First-principles data

[DFT-r2SCAN] Pt2GaAl3 [Pmc21]: energy of formation = -0.78 eV/atom
[DFT-r2SCAN] tetragonal La2Pt3InGa4 [P-4m2, No. 115]: electrons per atom (filled shells, Ga 4p) = 2.1, band centre from the Fermi level (filled shells, Ga 4p) = -3.05 eV
[r2SCAN+rVV10] triclinic C10H7NS [P-1, No. 2]: bulk over shear modulus = 2.32, longitudinal sound speed = 3.52 km/s, transverse sound speed = 1.84 km/s, mean sound speed = 2.06 km/s, Debye temperature = 278 K, minimum lattice thermal conductivity = 0.82 W/(m K)
[r2SCAN+rVV10] orthorhombic Cs3AuCl2 [Immm, No. 71]: mean Bader charge (Cs) = 0.83 e, mean Bader charge (Au) = -0.78 e, mean Bader charge (Cl) = -0.85 e
[r2SCAN+rVV10] orthorhombic Ba2SnSb2 [Cmc2_1, No. 36]: electrons per atom (filled shells, Ba 5p) = 6.0, band centre from the valence band top (filled shells, Ba 5p) = -13.97 eV, electrons per atom (filled shells, Sn 5s) = 1.6, band centre from the valence band top (filled shells, Sn 5s) = -7.27 eV, electrons per atom (filled shells, Sn 5p) = 2.7, electrons per atom (filled shells, Sb 5s) = 1.7
[r2SCAN shifted to the HSE06 gap] monoclinic Sr2AcPaO6 [P2_1/c, No. 14]: refractive index at long wavelengths = 1.89, electronic permittivity = 3.56, refractive index at 589 nm = 1.92, birefringence at long wavelengths = 0.027, birefringence at 589 nm = 0.028, Abbe number = 46
[r2SCAN+rVV10] orthorhombic ordered RbTe0.5S0.5 [Pnma, No. 62]: energy above hull = 2 meV/atom, cohesive energy = 2.89 eV/atom, density = 3.85 g/cm³, formation energy with spin-orbit coupling = -1.075 eV/atom
[DFT-r2SCAN] AgSiF5 [C2/c]: energy above hull = 40 meV/atom, cohesive energy = 4.46 eV/atom, density = 4.23 g/cm³
[r2SCAN+rVV10] orthorhombic Tl2SrCuBr5 [Cmc2_1, No. 36]: mean Bader basin volume (Tl) = 30.4 Å³, mean Bader basin volume (Sr) = 19.1 Å³, mean Bader basin volume (Cu) = 15.8 Å³, mean Bader basin volume (Br) = 36.4 Å³
[r2SCAN+rVV10] tetragonal AgGaSiSe4 [I-4, No. 82]: field gradient Vzz (Si) = 0.90 ×10²¹ V/m², field gradient's asymmetry (Si) = 0.00, field gradient Vzz (Se) = -24.3 ×10²¹ V/m², field gradient's asymmetry (Se) = 0.85
[r2SCAN+rVV10] triclinic Pb(AsF6)F [P-1, No. 2]: electron density of states mass = 1.2 m_e, effective density of conduction states at 300 K = 3.2e+19 per cm³, distance to the next conduction band = 0.53 eV, hole mass = 5.5 m_e, hole density of states mass = 5.9 m_e, effective density of valence states at 300 K = 3.6e+20 per cm³
[DFT-r2SCAN] La2Pd4Ga3Al [P-4m2]: permittivity at 633 nm (ε1) = -7.2, permittivity at 633 nm (ε2) = 14